{"formula": "C₂₁H₁₄N₂OS", "sg": "P1̄, #2", "xc": "r²SCAN+rVV10", "density of states effective mass for electrons [m_0]": 7.5, "effective density of states for electrons at T = 300 K [cm⁻³]": 5.1e+20, "energy of the next conduction band above the lowest one [eV]": 0.14, "mh* [m_0]": 7.9, "density-of-states mass md* for holes [m_0]": 5.3, "effective density of states for holes at T = 300 K [cm⁻³]": 3.1e+20}
{"formula": "actinium silver sulfide AcAgS₂", "sg": "P4̄2₁m, #113", "xc": "r²SCAN+rVV10", "density of states effective mass for electrons [m_0]": 0.32, "effective density of states for electrons at T = 300 K [cm⁻³]": 4.5e+18, "energy of the next conduction band above the lowest one [eV]": 0.83, "mh* [m_0]": 1.0, "density-of-states mass md* for holes [m_0]": 1.0, "effective density of states for holes at T = 300 K [cm⁻³]": 2.7e+19}
{"formula": "Li4TiSnO6", "sg": "C2", "xc": "DFT-r2SCAN", "density of states effective mass for electrons [m_0]": 3.2, "effective density of states for electrons at T = 300 K [cm⁻³]": 1.4e+20, "energy of the next conduction band above the lowest one [eV]": 0.32, "mh* [m_0]": 2.7, "density-of-states mass md* for holes [m_0]": 8.6, "effective density of states for holes at T = 300 K [cm⁻³]": 6.3e+20}
{"formula": "Ba₂NiB₂O₆", "sg": "C2/m, #12", "xc": "r²SCAN+U", "density of states effective mass for electrons [m_0]": 5.6, "effective density of states for electrons at T = 300 K [cm⁻³]": 3.3e+20, "gap to the next-higher conduction band in the same spin channel [eV]": 0.20, "mh* [m_0]": 2.1, "density-of-states mass md* for holes [m_0]": 2.4, "effective density of states for holes at T = 300 K [cm⁻³]": 9.5e+19}
{"formula": "In₂ClF", "sg": "P2₁/m, #11", "xc": "r²SCAN+rVV10", "density of states effective mass for electrons [m_0]": 0.61, "effective density of states for electrons at T = 300 K [cm⁻³]": 1.2e+19, "energy of the next conduction band above the lowest one [eV]": 0.27, "mh* [m_0]": 0.39, "density-of-states mass md* for holes [m_0]": 0.41, "effective density of states for holes at T = 300 K [cm⁻³]": 6.5e+18}
{"formula": "C₃H₄N₄Na₂O₇", "sg": "C2/c, #15", "xc": "r²SCAN+rVV10", "density of states effective mass for electrons [m_0]": 13, "effective density of states for electrons at T = 300 K [cm⁻³]": 1.2e+21, "energy of the next conduction band above the lowest one [eV]": 0.00, "density-of-states mass md* for holes [m_0]": 23, "effective density of states for holes at T = 300 K [cm⁻³]": 2.7e+21, "ΔE(VB1–VB2) [eV]": 0.00}
{"formula": "potassium copper plutonium telluride KCuPu₂Te₄", "sg": "Cmcm, #63", "xc": "r²SCAN+rVV10", "density of states effective mass for electrons [m_0]": 16, "effective density of states for electrons at T = 300 K [cm⁻³]": 1.6e+21, "gap to the next-higher conduction band in the same spin channel [eV]": 0.00, "mh* [m_0]": 0.91, "density-of-states mass md* for holes [m_0]": 0.82, "effective density of states for holes at T = 300 K [cm⁻³]": 1.9e+19}
{"formula": "copper cobalt chloride CuCo₂Cl₆", "sg": "C2/c, #15", "xc": "r²SCAN+U+rVV10", "density of states effective mass for electrons [m_0]": 17, "effective density of states for electrons at T = 300 K [cm⁻³]": 1.8e+21, "gap to the next-higher conduction band in the same spin channel [eV]": 2.29, "mh* [m_0]": 6.1, "density-of-states mass md* for holes [m_0]": 10, "effective density of states for holes at T = 300 K [cm⁻³]": 7.9e+20}
{"formula": "lead hexafluorozirconate (PbZrF₆)", "sg": "Cmme, #67", "xc": "DFT-r2SCAN", "density of states effective mass for electrons [m_0]": 9.1, "effective density of states for electrons at T = 300 K [cm⁻³]": 6.8e+20, "energy of the next conduction band above the lowest one [eV]": 0.36, "mh* [m_0]": 1.0, "density-of-states mass md* for holes [m_0]": 1.5, "effective density of states for holes at T = 300 K [cm⁻³]": 4.7e+19}
{"formula": "FrCmSe₄", "sg": "P4/nbm, #125", "xc": "r²SCAN+rVV10", "density of states effective mass for electrons [m_0]": 1.8, "effective density of states for electrons at T = 300 K [cm⁻³]": 6.1e+19, "gap to the next-higher conduction band in the same spin channel [eV]": 0.24, "mh* [m_0]": 0.60, "density-of-states mass md* for holes [m_0]": 1.4, "effective density of states for holes at T = 300 K [cm⁻³]": 4.2e+19}
{"formula": "Fr2NaScF6", "sg": "Fm-3m", "xc": "DFT-r2SCAN", "density of states effective mass for electrons [m_0]": 32, "effective density of states for electrons at T = 300 K [cm⁻³]": 4.5e+21, "energy of the next conduction band above the lowest one [eV]": 0.00, "mh* [m_0]": 5.1, "density-of-states mass md* for holes [m_0]": 23, "effective density of states for holes at T = 300 K [cm⁻³]": 2.8e+21}
{"formula": "Ca2PtO4", "sg": "Pbca", "xc": "DFT-r2SCAN", "density of states effective mass for electrons [m_0]": 4.4, "effective density of states for electrons at T = 300 K [cm⁻³]": 2.3e+20, "energy of the next conduction band above the lowest one [eV]": 0.00, "mh* [m_0]": 2.2, "density-of-states mass md* for holes [m_0]": 2.2, "effective density of states for holes at T = 300 K [cm⁻³]": 8e+19}
{"formula": "dysprosium holmium nitride Dy₅Ho₃N₈", "sg": "R3̄m, #166", "xc": "DFT-r2SCAN", "density of states effective mass for electrons [m_0]": 0.54, "effective density of states for electrons at T = 300 K [cm⁻³]": 1e+19, "energy of the next conduction band above the lowest one [eV]": 0.00, "mh* [m_0]": 0.46, "density-of-states mass md* for holes [m_0]": 1.2, "effective density of states for holes at T = 300 K [cm⁻³]": 3.2e+19}
{"formula": "V2Si2O7", "sg": "Fd-3m", "xc": "r²SCAN+U", "density of states effective mass for electrons [m_0]": 4.4, "effective density of states for electrons at T = 300 K [cm⁻³]": 2.3e+20, "gap to the next-higher conduction band in the same spin channel [eV]": 0.00, "absolute energy difference between the majority- and minority-spin conduction band edges [eV]": 1.09, "mh* [m_0]": 3.1, "density-of-states mass md* for holes [m_0]": 6.1}
{"formula": "NdSeO₃Cl", "sg": "Pnma, #62", "xc": "DFT-r2SCAN", "density of states effective mass for electrons [m_0]": 2.5, "effective density of states for electrons at T = 300 K [cm⁻³]": 1e+20, "energy of the next conduction band above the lowest one [eV]": 0.00, "mh* [m_0]": 7.2, "density-of-states mass md* for holes [m_0]": 13, "effective density of states for holes at T = 300 K [cm⁻³]": 1.1e+21}
{"formula": "C4H11NO2", "sg": "P21/c", "xc": "r²SCAN+rVV10", "density of states effective mass for electrons [m_0]": 1.2, "effective density of states for electrons at T = 300 K [cm⁻³]": 3.2e+19, "energy of the next conduction band above the lowest one [eV]": 0.37, "mh* [m_0]": 1.9, "density-of-states mass md* for holes [m_0]": 1.8, "effective density of states for holes at T = 300 K [cm⁻³]": 6.2e+19}
{"formula": "Sr₃Si₄P₆", "sg": "P2₁/m, #11", "xc": "DFT-r2SCAN", "density of states effective mass for electrons [m_0]": 1.2, "effective density of states for electrons at T = 300 K [cm⁻³]": 3.2e+19, "energy of the next conduction band above the lowest one [eV]": 0.21, "mh* [m_0]": 0.80, "density-of-states mass md* for holes [m_0]": 1.1, "effective density of states for holes at T = 300 K [cm⁻³]": 2.8e+19}
{"formula": "rubidium sodium lithium bromide RbNaLiBr₃", "sg": "C2/m, #12", "xc": "r²SCAN+rVV10", "density of states effective mass for electrons [m_0]": 0.39, "effective density of states for electrons at T = 300 K [cm⁻³]": 6.1e+18, "energy of the next conduction band above the lowest one [eV]": 1.29, "mh* [m_0]": 14, "density-of-states mass md* for holes [m_0]": 19, "effective density of states for holes at T = 300 K [cm⁻³]": 2e+21}
{"formula": "Rb₃Cl₂F", "sg": "Immm, #71", "xc": "r²SCAN+rVV10", "density of states effective mass for electrons [m_0]": 0.45, "effective density of states for electrons at T = 300 K [cm⁻³]": 7.6e+18, "energy of the next conduction band above the lowest one [eV]": 1.96, "mh* [m_0]": 3.2, "density-of-states mass md* for holes [m_0]": 5.8, "effective density of states for holes at T = 300 K [cm⁻³]": 3.5e+20}
{"formula": "C₁₀H₆Cl₄CuF₂N₂", "sg": "P1̄, #2", "xc": "r²SCAN+rVV10", "density of states effective mass for electrons [m_0]": 20, "effective density of states for electrons at T = 300 K [cm⁻³]": 2.2e+21, "gap to the next-higher conduction band in the same spin channel [eV]": 1.31, "mh* [m_0]": 33, "density-of-states mass md* for holes [m_0]": 12, "effective density of states for holes at T = 300 K [cm⁻³]": 1e+21}
{"formula": "Rb4AtBr3", "sg": "Cmmm", "xc": "r²SCAN+rVV10", "density of states effective mass for electrons [m_0]": 0.35, "effective density of states for electrons at T = 300 K [cm⁻³]": 5.2e+18, "energy of the next conduction band above the lowest one [eV]": 1.07, "mh* [m_0]": 2.3, "density-of-states mass md* for holes [m_0]": 4.8, "effective density of states for holes at T = 300 K [cm⁻³]": 2.7e+20}
{"formula": "SbF3", "sg": "R-3", "xc": "r²SCAN+rVV10", "density of states effective mass for electrons [m_0]": 4.9, "effective density of states for electrons at T = 300 K [cm⁻³]": 2.7e+20, "energy of the next conduction band above the lowest one [eV]": 0.48, "mh* [m_0]": 2.0, "density-of-states mass md* for holes [m_0]": 2.0, "effective density of states for holes at T = 300 K [cm⁻³]": 7.3e+19}
{"formula": "Pr₄Se₃O₁₀F₆", "sg": "C2/c, #15", "xc": "DFT-r2SCAN", "density of states effective mass for electrons [m_0]": 3.4, "effective density of states for electrons at T = 300 K [cm⁻³]": 1.6e+20, "energy of the next conduction band above the lowest one [eV]": 0.31, "mh* [m_0]": 4.7, "density-of-states mass md* for holes [m_0]": 5.3, "effective density of states for holes at T = 300 K [cm⁻³]": 3e+20}
{"formula": "potassium thallium indium chloride KTl₂In₃Cl₆", "sg": "C2/m, #12", "xc": "r²SCAN+rVV10", "density of states effective mass for electrons [m_0]": 0.75, "effective density of states for electrons at T = 300 K [cm⁻³]": 1.6e+19, "energy of the next conduction band above the lowest one [eV]": 0.92, "mh* [m_0]": 0.86, "density-of-states mass md* for holes [m_0]": 1.8, "effective density of states for holes at T = 300 K [cm⁻³]": 6e+19}
{"formula": "Na₅H₇S₄O₁₈", "sg": "P1̄, #2", "xc": "DFT-r2SCAN", "density of states effective mass for electrons [m_0]": 0.53, "effective density of states for electrons at T = 300 K [cm⁻³]": 9.8e+18, "energy of the next conduction band above the lowest one [eV]": 1.60, "mh* [m_0]": 12, "density-of-states mass md* for holes [m_0]": 15, "effective density of states for holes at T = 300 K [cm⁻³]": 1.5e+21}
{"formula": "LiCo(SeO4)2", "sg": "C2/m", "xc": "r²SCAN+U", "density of states effective mass for electrons [m_0]": 9.5, "effective density of states for electrons at T = 300 K [cm⁻³]": 7.4e+20, "gap to the next-higher conduction band in the same spin channel [eV]": 0.31, "mh* [m_0]": 3.7, "density-of-states mass md* for holes [m_0]": 8.1, "effective density of states for holes at T = 300 K [cm⁻³]": 5.8e+20}
{"formula": "C₈H₂Br₄S₂", "sg": "C2/c, #15", "xc": "r²SCAN+rVV10", "density of states effective mass for electrons [m_0]": 4.8, "effective density of states for electrons at T = 300 K [cm⁻³]": 2.6e+20, "energy of the next conduction band above the lowest one [eV]": 0.15, "mh* [m_0]": 7.7, "density-of-states mass md* for holes [m_0]": 8.6, "effective density of states for holes at T = 300 K [cm⁻³]": 6.3e+20}
{"formula": "barium manganese tin fluoride BaMnSnF₆", "sg": "P3, #143", "xc": "r²SCAN+U", "density of states effective mass for electrons [m_0]": 1.8, "effective density of states for electrons at T = 300 K [cm⁻³]": 6e+19, "gap to the next-higher conduction band in the same spin channel [eV]": 0.44, "mh* [m_0]": 29, "density-of-states mass md* for holes [m_0]": 22, "effective density of states for holes at T = 300 K [cm⁻³]": 2.7e+21}
{"formula": "Co2(TeO3)F2", "sg": "Pnma", "xc": "r²SCAN+U", "density of states effective mass for electrons [m_0]": 3.5, "effective density of states for electrons at T = 300 K [cm⁻³]": 1.7e+20, "gap to the next-higher conduction band in the same spin channel [eV]": 0.00, "mh* [m_0]": 6.8, "density-of-states mass md* for holes [m_0]": 6.0, "effective density of states for holes at T = 300 K [cm⁻³]": 3.7e+20}
{"formula": "C₁₂H₂₀Cl₂ORuS", "sg": "P1̄, #2", "xc": "r²SCAN+rVV10", "density of states effective mass for electrons [m_0]": 5.3, "effective density of states for electrons at T = 300 K [cm⁻³]": 3.1e+20, "energy of the next conduction band above the lowest one [eV]": 0.11, "mh* [m_0]": 13, "density-of-states mass md* for holes [m_0]": 7.7, "effective density of states for holes at T = 300 K [cm⁻³]": 5.3e+20}
{"formula": "C₇H₄BrN", "sg": "P2₁/c, #14", "xc": "r²SCAN+rVV10", "density of states effective mass for electrons [m_0]": 3.5, "effective density of states for electrons at T = 300 K [cm⁻³]": 1.7e+20, "energy of the next conduction band above the lowest one [eV]": 0.00, "mh* [m_0]": 15, "density-of-states mass md* for holes [m_0]": 14, "effective density of states for holes at T = 300 K [cm⁻³]": 1.3e+21}
{"formula": "K₃YbP₂O₈", "sg": "C2/m, #12", "xc": "DFT-r2SCAN", "density of states effective mass for electrons [m_0]": 13, "effective density of states for electrons at T = 300 K [cm⁻³]": 1.1e+21, "gap to the next-higher conduction band in the same spin channel [eV]": 4.60, "absolute energy difference between the majority- and minority-spin conduction band edges [eV]": 4.60, "mh* [m_0]": 6.4, "density-of-states mass md* for holes [m_0]": 3.4}